Computed values

compound	symmetry	system	functional	remark	result
monoclinic Nb2Y3La3O14	C2, monoclinic	-	rSCAN	doubtful: it includes the strain energy of another functional's geometry	energy of formation -3.7 eV per atom
MgCu2	Fd-3m	-	GGA-PBEsol	-	density of states within about 0.4 eV of the Fermi level 0.372 states/eV per atom
Pt2Mo-type Ni2V	-	neutral Vac_{V}, calculated in a cell of 27 atoms	GGA-PBEsol	-	density of states within about 0.4 eV of the Fermi level 0.980 states/eV per atom
ScAlN2	Cm	-	PBE0	-	computed band gap 5.0 eV